Calculated properties

Formula, Space group, Theory, Formation energy [eV/atom], measured
PrGaTe2, No. 11, r2SCAN, -1.16, -
Na2BaGeTe4, No. 121, HSE06, -0.97, -
Th2Cu2Sn, P4/mbm, r2SCAN+rVV10, -0.38, -
AlZr4N3, No. 194, PBEsol, -1.58, -
NiTaO3, No. 2, r2SCAN+U, -2.21, -
WCoB, No. 62, r2SCAN, -0.37, -
μ-phase Ta6Ni7, -, r2SCAN+rVV10, -0.26, -
Ti3ON, No. 44, r2SCAN, -1.94, -
ordered Cd0.5Zn0.5Se, No. 115, HSE06, -0.80, -
NaAg3HfTe4, No. 215, r2SCAN, -0.58, -
Gd2ZrO5, No. 14, HSE06, -3.56, -
PbTe3, No. 123, r2SCAN+rVV10, -0.18, -
Y3IrO6, No. 148, HSE06, -2.94, -
Mg2In7, P-31m, r2SCAN, -0.04, -
Na2Ti3Cl8, R-3m, r2SCAN+U, -1.94, -
Sm3TiSb5, P63/mcm, PBEsol, -0.95, -
Ca2B6O11, P21/c, r2SCAN, -2.86, "Ca2B6O11 (phase not stated): formation enthalpy -1290 kcal/mol (single crystal, 298 K)"
HfTiPd6, P63/mmc, r2SCAN, -0.76, -
ThRe2Al2B, No. 123, r2SCAN, -0.45, -
lithium carbodiimide, No. 139, HSE06, -0.69, -
AgPtAsS2, Cmc21, r2SCAN+rVV10, -0.37, -
Hf2HgN, No. 194, r2SCAN, -1.10, -
InAsSe, No. 62, rev-vdW-DF2, -0.29, -
ordered Hf0.25Ti0.75N, No. 65, PBEsol, -1.88, -
monoclinic lanthanum tantalate, No. 14, r2SCANh, -3.55, -
Cs3FeO3, No. 14, r2SCAN, -1.55, -
germanium diselenide, No. 122, r2SCAN, -0.31, "GeSe2 (phase not stated): formation enthalpy -0.322 eV/atom (single crystal, 298.15 K, mean of two discrepant calorimetric methods, uncertainty 12 kJ/mol, fluorine combustion)"
Mg2Al2Se4S, P3m1, rev-vdW-DF2, -1.12, -
Zr4NiRu3, No. 229, r2SCAN, -0.60, -
NiAuGe2, No. 164, r2SCAN, -0.09, -
CaBr4, No. 2, r2SCAN, -1.37, -
Sc4GeSe3, C2/m, r2SCAN, -1.66, -